Simulation summary

| compound | symmetry | experimental value | functional | remark | result |
|---|---|---|---|---|---|
| CdCl2 | R-3m | - | PBEsol, harmonic, on the crystal relaxed again in that | relaxed again to a c axis 7% longer than its ground state's | ω_max(Γ) with LO-TO splitting 231 cm⁻¹ |
| magnetite (Fe3O4) | Fd-3m | - | PBE+U | - | ω_max(Γ) with LO-TO splitting 632 cm⁻¹ |
| Nb2CAs MAX phase | P6_3/mmc | - | revTPSS | the same as without the splitting, since it is a metal in revTPSS | ω_max(Γ) with LO-TO splitting 629 cm⁻¹ |
| Mg3Al2Si3O12 | Ia-3d | - | r²SCAN | - | ω_max(Γ) with LO-TO splitting 1068 cm⁻¹ |
| KEuGeS4 | P21 | - | DFT-LDA | the same as without the splitting, since it is a metal in LDA | ω_max(Γ) with LO-TO splitting 421 cm⁻¹ |
| orthorhombic gadolinium orthoferrite | - | - | r2SCAN+D3 | with HSE06's ε∞ | ω_max(Γ) with LO-TO splitting 673 cm⁻¹ |
| delafossite LaCuO2 | R-3m | - | r2SCAN+D4 | - | ω_max(Γ) with LO-TO splitting 705 cm⁻¹ |
| thulium orthophosphate (TmPO4) | I4_1/amd | - | DFT-LDA | - | ω_max(Γ) with LO-TO splitting 1197 cm⁻¹ |
| wolframite nickel(II) tungstate | - | - | GGA-PBEsol | - | ω_max(Γ) with LO-TO splitting 823 cm⁻¹ |
| rock-salt europium(II) selenide | - | zone-centre LO phonon 182 cm⁻¹ (face centered cubic) | r2SCAN+D3 | the same as without the splitting, since it is a metal in r²SCAN+D3 | ω_max(Γ) with LO-TO splitting 140 cm⁻¹ |
| rock-salt lithium fluoride | - | zone-centre LO phonon 660 cm⁻¹ (NaCl structure, 298 K, IR reflectivity analysis) | GGA-PBE | - | ω_max(Γ) with LO-TO splitting 619 cm⁻¹; ω_LO(q → 0) 619 cm⁻¹ |
| rock-salt AgBr | Fm-3m | zone-centre LO phonon 138 cm⁻¹ (NaCl type) | HSE | - | ω_max(Γ) with LO-TO splitting 122 cm⁻¹; ω_LO(q → 0) 122 cm⁻¹ |